Simulation summary

- Ga2PSb, (010) slab, t_film ≈ 7 Å, surface ∥ parent {11-20}_hex, Al replacing the outermost Ga: DFT-LDA WF 4.57 eV
- BaSi2, (010) slab, ~8 Å thick, outermost Ba replaced by Ca: SCAN+rVV10 WF 3.72 eV
- LaNb2Al4 in I4/mmm, (100) surface plane, 7.0 Å thick film: r²SCAN WF 4.31 eV
- Ta4Mo in I4/m, (100) surface plane, 7.3 Å thick film: r2SCAN+D3(BJ) WF 4.03 eV
- BaPtGa in P2_13, (001) surface plane, 6.8 Å thick film: AM05 (remark: doubtful) WF 2.26 eV
- Ti3Mo2 in R-3m, (0001) surface plane, 13.7 Å thick film: r²SCAN WF 3.67 eV
- KFeMo2O8 in P-3m1, (10-10) surface plane, 4.9 Å thick film: LDA+U WF 5.20 eV
- TiMoAl2 in Imm2, (010) surface, 8.4 Å film: r²SCAN WF 4.33 eV
- Ca2Ir2In, (100) slab, ~10 Å thick, indexed on the ordered crystal's axes, outermost Ca replaced by Sr: GAM WF 2.65 eV
- Zr2CrN3 in Immm, (010) surface, 9.0 Å film: GGA-PBEsol WF 2.80 eV
- TiAuZn2 in Fm-3m, (110) surface plane, 8.7 Å thick film: GGA-PBEsol WF 4.50 eV
- MnTa2S6 in C2/m, 2D slab, 1L: r2SCAN+D3(BJ) WF 5.36 eV
- TaPd in P4/nmm, (100) surface, 6.6 Å film: rVV10 WF 4.35 eV
- CuNb2Se6, 2D slab: r²SCAN WF 5.24 eV
- TiTaMo4 in Cmmm, (010) surface plane, 19.1 Å thick film: HSE WF 3.95 eV
- TiTa2W8, (001) slab, ~14 Å thick, indexed on the ordered crystal's axes, outermost W replaced by Nb: HSEsol WF 3.79 eV
- NbW4S10 in Cm, sheet, 2 layers: rev-vdW-DF2 WF 5.89 eV
- Co2AgAl4 in R3m, (11-20) surface, 5.6 Å film: WC WF 4.04 eV
- Ti4FeZn in P4/mmm, (110) surface plane, 6.2 Å thick film: DFT-LDA (remark: doubtful) WF 3.65 eV
- Co2Ni3As2, (010) slab, ~11 Å thick, indexed on the ordered crystal's axes, outermost Co replaced by Fe: r²SCAN (remark: doubtful) WF 4.01 eV
- Ni5Ge in C2/m, (100) surface plane, 11.0 Å thick film: r²SCAN WF 4.36 eV
- ZrW4Mo5 in P4/mmm, (101) surface, 9.3 Å film: GGA-PBEsol WF 4.08 eV
- BaGa in P6_3/mmc, (11-20) surface plane, 8.4 Å thick film: HSEsol WF 2.79 eV
- TiZn3 in P6_3/mmc, (0001) surface plane, 4.3 Å thick film: N12-SX WF 4.35 eV